Computed values

| crystal | space group | case | theory | remark | result |
|---|---|---|---|---|---|
| ThScRh8B8 | P-4m2 | - | r2SCAN | - | atomic volume 11.7 Å^3/atom |
| monoclinic Ga2CuSr3 | C2/c | - | r2SCAN | - | formation energy -0.32 eV atom⁻¹ |
| monoclinic SnMgAg2S4 | Pc | (010) surface | r2SCAN+rVV10 | - | ionization potential (IP) 5.94 eV |
| cubic Mn7NaO12 | Im-3 | neutral vacancy on the O sublattice, O-rich growth conditions | r2SCAN | - | formation energy 3.42 eV |
| tetragonal Cd2TeSe | P-4m2 | Na at an interstitial site | r2SCAN+rVV10 | - | Na–host binding energy for a single guest atom 0.31 eV; single-Na insertion potential 0.31 V; volume occupied by a single inserted Na atom 20.4 Å3; difference in total cell magnetic moment (with minus without one interstitial Na atom) 0.00 μ_B |
| tetragonal K4TeO5 | I4 | (132) surface | r2SCAN | may be polar | γ_surf 0.50 J/m2 |
| AuCu3-type Sn3Gd | - | (111) surface | RPBE | - | hydrogen adsorption energy calculated with the RPBE functional 0.50 eV; nitrogen adsorption energy calculated with the RPBE functional 0.74 eV; RPBE adsorption energy difference E_ads(H) − E_ads(N) -0.245 eV |
| orthorhombic Ge2Te | Cmcm | - | r2SCAN+D4 | - | interlayer sliding barrier 6.45 meV Å⁻²; interlayer slip barrier (harder-to-shear interface if there are two) 6.45 meV Å⁻² |